Calculated properties

rhombohedral La2CdCoO6 (R-3, rhombohedral) by r2SCAN+U => mean Bader charge (La) 2.15 e, mean Bader charge (Cd) 1.30 e, mean Bader charge (Co) 1.68 e, mean Bader charge (O) -1.21 e
hexagonal NaCaLuH6 (P-6, hexagonal) by r2SCAN meta-GGA => nearest neighbours (Lu–H) 2.16 Å, nearest neighbours (Na–H) 2.22 Å, nearest neighbours (Ca–H) 2.29 Å
hexagonal URu3B2 (P6/mmm, hexagonal) by r2SCAN meta-GGA => states at Fermi level with spin-orbit coupling 0.43 per eV per atom
monoclinic CH5S (Cc, monoclinic) by r2SCAN+rVV10 => interband ε2 (0.5 eV) 0.02, interband ε2 (0.75 eV) 0.01, interband ε2 (1 eV) 0.00, interband ε2 (1.25 eV) 0.00, interband ε2 (1.5 eV) 0.00, interband ε2 (2 eV) 0.00
LaIn6Sn (Cmmm) by r2SCAN meta-GGA => electrons per atom (filled shells, In 5p) 1.7, band centre from the Fermi level (filled shells, In 5p) -3.15 eV, electrons per atom (filled shells, Sn 5s) 1.4, band centre from the Fermi level (filled shells, Sn 5s) -6.94 eV, electrons per atom (filled shells, Sn 5p) 2.4, band centre from the Fermi level (filled shells, Sn 5p) -2.86 eV
monoclinic Au2GeP2 (C2/m, monoclinic) by HSE06 hybrid DFT => calculated band gap with spin-orbit coupling 0.00 eV
Sc2Mg3Ag2 (C2/m) by r2SCAN meta-GGA => field gradient Vzz (Sc) 1.06 ×10²¹ V/m², field gradient's asymmetry (Sc) 0.51, quadrupole coupling size (Sc) 5.62 MHz, highest NQR line (Sc) 1.17 MHz, field gradient Vzz (Ag) 7.20 ×10²¹ V/m², field gradient's asymmetry (Ag) 0.60
tetragonal Li4MgAu2Sn (P-4m2, tetragonal) by r2SCAN meta-GGA => energy of formation -0.49 eV/atom
cubic Rb2PaAt6 (Fm-3m, cubic) by r2SCAN+rVV10 => energy above hull 0.0 meV/atom, density 6.26 g/cm³, formation energy with spin-orbit coupling -1.063 eV/atom
Sb8Se9S3 (P-1) by r2SCAN+rVV10 => bulk over shear modulus 1.89, longitudinal sound speed 2.87 km/s, transverse sound speed 1.60 km/s, mean sound speed 1.78 km/s, Debye temperature 176 K, minimum lattice thermal conductivity 0.37 W/(m K)
monoclinic C20H15AuN2Sn (C2/c, monoclinic) by r2SCAN+rVV10 shifted to the HSE06 gap => refractive index at 589 nm (along b) 1.83, refractive index at 589 nm (at 8° from c) 1.84, refractive index at 589 nm (nearly perpendicular to the bc plane) 1.89
tetragonal Ti2Fe2Co2InAl (P-4m2, tetragonal) by r2SCAN meta-GGA => absorption of a small sphere in water (400 to 700 nm) 10 μm²/μm³, absorption of a small sphere in water (700 to 1350 nm) 5.6 μm²/μm³